DFT results

Within r²SCAN, CoOsBe [Imma] is found to have a bulk modulus of 306 GPa.